First-principles data

Compound  Symmetry  Case  Method  Result
cubic MgRuNiAl intermetallic  No. 216  (110) surface plane, 8.4 Å thick film  r2SCAN  average nearest-neighbour interatomic distance 2.518 Å; geometric slab thickness excluding atomic radii 6.994 Å; minimum interatomic distance 2.467 Å
monoclinic GaIn₄As₃Sb₂(010) slab  No. 8  8.7 Å thick film  r2SCAN  average nearest-neighbour interatomic distance 2.602 Å; geometric slab thickness excluding atomic radii 7.540 Å; minimum interatomic distance 2.431 Å
AgIn₅ intermetallic  -  (110)-oriented film, about 9 Å thick, with zinc in place of the outermost indium  PBEsol  average nearest-neighbour interatomic distance 2.649 Å; separation of the outermost nuclei along the surface normal 7.050 Å; distance from a substituted site to the nearest host atom in the film 2.642 Å
rhombohedral SrIrZnSn intermetallic  No. 160  (112̄0) surface plane, 6.6 Å thick film  r2SCAN  average nearest-neighbour interatomic distance 2.695 Å; geometric slab thickness excluding atomic radii 4.835 Å; minimum interatomic distance 2.490 Å
tetragonal zirconium silicide (Zr₈Si)  No. 139  (001) surface plane, 8.4 Å thick film  r2SCAN  average nearest-neighbour interatomic distance 2.936 Å; geometric slab thickness excluding atomic radii 6.398 Å; minimum interatomic distance 2.903 Å
tetragonal MgZrRh intermetallic  No. 129  (100) surface plane, 16.2 Å thick film  r2SCAN  average nearest-neighbour interatomic distance 2.724 Å; geometric slab thickness excluding atomic radii 15.00 Å; minimum interatomic distance 2.583 Å
rhombohedral indium oxide (In₂O₃)  No. 148  (112̄0) surface plane, 5.5 Å thick film  HSE06  average nearest-neighbour interatomic distance 2.063 Å; geometric slab thickness excluding atomic radii 4.374 Å; minimum interatomic distance 2.002 Å
hexagonal PbMgSSe(112̄0) slab  No. 187  9.9 Å thick film  r2SCAN  average nearest-neighbour interatomic distance 2.661 Å; geometric slab thickness excluding atomic radii 8.448 Å; minimum interatomic distance 2.490 Å
tetragonal titanium tantalum antimonide (TiTaSb)  No. 139  (100) surface plane, 4.0 Å thick film  r2SCAN  average nearest-neighbour interatomic distance 2.769 Å; geometric slab thickness excluding atomic radii 2.901 Å; minimum interatomic distance 2.738 Å
hexagonal IrRh₃Cu₃ intermetallic  No. 176  (0001) surface plane, 4.3 Å thick film  r2SCAN  average nearest-neighbour interatomic distance 2.533 Å; geometric slab thickness excluding atomic radii 2.136 Å; minimum interatomic distance 2.528 Å
tetragonal Ti₂Ru₃Ni₂Al₃ intermetallic  No. 99  (110) surface plane, 4.3 Å thick film  r2SCAN  average nearest-neighbour interatomic distance 2.455 Å; geometric slab thickness excluding atomic radii 2.205 Å; minimum interatomic distance 2.425 Å
orthorhombic MgNiSn₂ intermetallic  No. 65  (100) surface plane, 6.9 Å thick film  r2SCAN  average nearest-neighbour interatomic distance 2.628 Å; geometric slab thickness excluding atomic radii 4.779 Å; minimum interatomic distance 2.602 Å
Li2CdGeS4  Pmn21  (010) surface, 13.6 Å film  HSE06  average nearest-neighbour interatomic distance 2.297 Å; geometric slab thickness excluding atomic radii 11.59 Å; minimum interatomic distance 2.212 Å
BaZn₂InSn intermetallic  -  (100)-oriented film, ≈9-Å-thick layer with the outermost In substituted by Ga, indices in the ordered crystal's lattice basis  PBEsol  average nearest-neighbour interatomic distance 2.834 Å; separation of the outermost nuclei along the surface normal 7.241 Å; distance from a substituted site to the nearest host atom in the film 2.590 Å
trigonal tungsten molybdenum aluminum nitride (WMo₂AlN₄)  No. 156  (112̄0) surface plane, 7.4 Å thick film  r2SCAN  average nearest-neighbour interatomic distance 1.927 Å; geometric slab thickness excluding atomic radii 6.373 Å; minimum interatomic distance 1.815 Å
orthorhombic iron cobalt silicide (Fe₅Co₆Si)  No. 71  (001) surface plane, 17.7 Å thick film  PBEsol  average nearest-neighbour interatomic distance 2.383 Å; geometric slab thickness excluding atomic radii 15.88 Å; minimum interatomic distance 2.304 Å
Y2RhNiAl  Imm2  (100) surface, 4.1 Å film  r2SCAN  average nearest-neighbour interatomic distance 2.502 Å; geometric slab thickness excluding atomic radii 2.649 Å; minimum interatomic distance 2.295 Å
cubic MgPtNiAl intermetallic  No. 216  (110) surface plane, 17.0 Å thick film  r2SCAN  average nearest-neighbour interatomic distance 2.572 Å; geometric slab thickness excluding atomic radii 15.54 Å; minimum interatomic distance 2.463 Å
hexagonal Ru₃Co intermetallic  No. 194  (0001) surface plane, 4.2 Å thick film  PBEsol  average nearest-neighbour interatomic distance 2.463 Å; geometric slab thickness excluding atomic radii 1.992 Å; minimum interatomic distance 2.463 Å
monoclinic scandium hafnium nitride (Sc₃Hf₂N₄)  No. 12  (001) surface plane, 6.7 Å thick film  r2SCAN  average nearest-neighbour interatomic distance 2.149 Å; geometric slab thickness excluding atomic radii 5.120 Å; minimum interatomic distance 2.074 Å
rhombohedral manganese mercury selenide (MnHgSe₂)  No. 166  (112̄0) surface plane, 10.0 Å thick film  r2SCAN  average nearest-neighbour interatomic distance 2.569 Å; geometric slab thickness excluding atomic radii 9.191 Å; minimum interatomic distance 2.358 Å
monoclinic Pb₂Cs₂STe₂(010) slab  No. 12  7.9 Å thick film  HSE06  average nearest-neighbour interatomic distance 2.953 Å; geometric slab thickness excluding atomic radii 5.563 Å; minimum interatomic distance 2.575 Å
monoclinic lithium phosphide (LiP)  No. 14  (010) surface plane, 7.4 Å thick film  r2SCAN  average nearest-neighbour interatomic distance 2.349 Å; geometric slab thickness excluding atomic radii 6.315 Å; minimum interatomic distance 2.098 Å
Ni5Ga2Sb  I4/mmm  (100) surface, 9.3 Å film  r2SCAN  average nearest-neighbour interatomic distance 2.433 Å; geometric slab thickness excluding atomic radii 7.956 Å; minimum interatomic distance 2.333 Å